| Formula | System | Method | Remark | Result |
|---|---|---|---|---|
| gas-phase reaction Ru(allyl)2(cod) + H2 → Ru(allyl)H(cod) + propene | cod: 1,5-cyclooctadiene | r2SCAN-D4//PBE0-D3(BJ) | not checked against measurements; a species has a lower, rearranged form | reaction enthalpy at 298 K 55.0 kJ/mol |
| gas-phase reaction Ti(N(CH3)2)2Cl2 → Ti(N(CH3)2)Cl2 + N(CH3)2 | - | r2SCAN+rVV10//PBE0-D3(BJ) | not checked against measurements | reaction enthalpy at 298 K 313.1 kJ/mol |
| gas-phase reaction cyclo[C(CH2CH3)CH2CH2CHCHCH] → cyclo[C(CH2CH3)CH2CHCHCHCH] + H | - | CCSD(T)//PBE0-D3(BJ) | not checked against measurements | reaction enthalpy at 298 K 318.0 kJ/mol |
| gas-phase reaction RhH(PF3)4 + NH3 → Rh(NH2)(PF3)4 + H2 | - | PBE0-D3(BJ) | not checked against measurements; a species has a lower, rearranged form | reaction enthalpy at 298 K 285.1 kJ/mol; reaction entropy at 298 K and 1 bar 14 J/(mol K) |
| gas-phase reaction SnCl4 + H2S → SnCl3(SH) + HCl | - | CCSD(T)//PBE0-D3(BJ) | not checked against measurements | reaction enthalpy at 298 K 15.4 kJ/mol |
| gas-phase reaction Rh2Cl2(CO)4 → Rh2Cl2(CO)3 + CO | - | optB88-vdW//PBE0-D3(BJ) | not checked against measurements | reaction enthalpy at 298 K 220.2 kJ/mol |
| gas-phase reaction Ir(EtCp)(cod) + HF → IrF(cod) + EtCpH | cod: 1,5-cyclooctadiene | r2SCAN-D4//PBE0-D3(BJ) | not checked against measurements | reaction enthalpy at 298 K 161.8 kJ/mol |
| gas-phase reaction InMe2(dmp) + NH3 → InMe2(NH2) + NMe2Pr | dmp: 3-dimethylaminopropyl | ωB97M-V//PBE0-D3(BJ) | not checked against measurements | reaction enthalpy at 298 K 24.6 kJ/mol; Gibbs energy of reaction at 298 K and 1 bar 7 kJ/mol; Gibbs energy of reaction at 500 K and 1 bar -4 kJ/mol; Gibbs energy of reaction at 700 K and 1 bar -15 kJ/mol |
| gas-phase reaction BMe2(OiPr) → BMe2(OH) + propene | - | ωB97M-V//PBE0-D3(BJ) | not checked against measurements | reaction enthalpy at 298 K 62.9 kJ/mol; Gibbs energy of reaction at 298 K and 1 bar 11 kJ/mol; Gibbs energy of reaction at 500 K and 1 bar -25 kJ/mol; Gibbs energy of reaction at 700 K and 1 bar -60 kJ/mol |
| gas-phase reaction Al(NEtMe)3 + HF → AlF(NEtMe)2 + HNEtMe | - | ωB97M(2)//PBE0-D3(BJ) | not checked against measurements | reaction enthalpy at 298 K -107.6 kJ/mol |
| gas-phase reaction InH3 → InH + H2 | - | ωB97M(2)//PBE0-D3(BJ) | not checked against measurements | reaction enthalpy at 298 K 13.1 kJ/mol |
| gas-phase reaction MoI3 + NH3 → MoI2(NH2) + HI | - | CCSD(T)//PBE0-D3(BJ) | not checked against measurements | reaction enthalpy at 298 K 52.1 kJ/mol |
| gas-phase reaction AlH2(CH3) → AlH2 + CH3 | - | r2SCAN+rVV10//PBE0-D3(BJ) | not checked against measurements | reaction enthalpy at 298 K 319.1 kJ/mol |
| gas-phase reaction AsH2(vinyl) → AsH + C2H4 | - | ωB97M-V//PBE0-D3(BJ) | not checked against measurements | reaction enthalpy at 298 K 124.2 kJ/mol; Gibbs energy of reaction at 298 K and 1 bar 85 kJ/mol; Gibbs energy of reaction at 500 K and 1 bar 58 kJ/mol; Gibbs energy of reaction at 700 K and 1 bar 31 kJ/mol |
| gas-phase reaction Hf(CH3O)3Cp + cyclo[OSiH2OSiH2OSiH2] → Hf(OSiH2OSiH2OSiH2OCH3)(CH3O)2Cp | second reactant: a molecular model of a siloxane ring of three Si; surface modeled: silica | ωB97M-V//ωB97X-D3(BJ) | not checked against measurements; the new group bends back onto the metal, which a surface may not allow; a species has a lower, rearranged form; the bond is only partly broken in the product | reaction enthalpy at 298 K -63.4 kJ/mol; Gibbs energy of reaction at 100 °C and 1 bar 11.0 kJ/mol; Gibbs energy of reaction at 200 °C and 1 bar 30.6 kJ/mol; Gibbs energy of reaction at 300 °C and 1 bar 49.9 kJ/mol; Gibbs energy of reaction at 400 °C and 1 bar 68.9 kJ/mol |
| the gas-phase reaction MoHF5 → MoF4 + HF | - | ωB97M(2)//PBE0-D3(BJ) | not checked against measurements | reaction enthalpy at 298 K -47.2 kJ/mol |
| gas-phase oxidative addition Rh(MeCp) + NH3 → RhH(MeCp)(NH2) | - | PW6B95-D3(BJ)//ωB97X-D3(BJ) | the same calculation in ωB97M-V missed its lab check on transition metals' reaction enthalpies | reaction enthalpy at 298 K -115.7 kJ/mol |
| gas-phase reaction SiCl3N(C(CH3)(NCH3))(CH3) → CH3NC(CH3)NCH2 + SiHCl3 | - | r2SCAN+rVV10//PBE0-D3(BJ) | not checked against measurements | reaction enthalpy at 298 K 218.9 kJ/mol |
| the gas-phase reaction MoOF3 → MoOF2 + F | - | PBE0-D3(BJ) | - | reaction enthalpy at 298 K 442.9 kJ/mol; reaction entropy at 298 K and 1 bar 124 J/(mol K) |
| the gas-phase ligand exchange HfCl4 + AlH3 → HfHCl3 + AlH2Cl | - | PW6B95-D3(BJ)//ωB97X-D3(BJ) | not checked against measurements | reaction enthalpy at 298 K 36.3 kJ/mol |
| gas-phase reaction Bi(OEt)3 + H2O → Bi(OH)(OEt)2 + EtOH | - | r2SCAN-D4//PBE0-D3(BJ) | not checked against measurements | reaction enthalpy at 298 K 0.8 kJ/mol |
| gas-phase reaction As(NHMe)3 → AsH(NHMe)2 + HN=CH2 | - | CCSD(T)//PBE0-D3(BJ) | not checked against measurements | reaction enthalpy at 298 K 109.7 kJ/mol |
| gas-phase reaction VMe4 + H2O → VMe3(OH) + CH4 | - | r2SCAN-D4//PBE0-D3(BJ) | not checked against measurements | reaction enthalpy at 298 K -161.9 kJ/mol |
| the gas-phase reaction SiBrCl3 → SiBrCl2 + Cl | - | RPBE//PBE0-D3(BJ) | not checked against measurements | reaction enthalpy at 298 K 399.6 kJ/mol |